Calculations on a substitutional In impurity at the Hf site complexed with a substitutional Nb impurity at the Hf site in monoclinic HfO2 (P21/c, monoclinic) (spin-polarized, total moment 1 μB at charge state -1 and 2 μB at charge state -2, not the lowest-energy structure but a metastable one at charge state -1) with DFT-HSE06 (remark: the pair isn't bound at some charges; such energies were too low in their lab check) yield a vertical optical emission energy, conduction band to defect, charge -1 before capture of 0.07 eV and a Franck-Condon photoionization energy for electron release from charge -2 of 1.86 eV.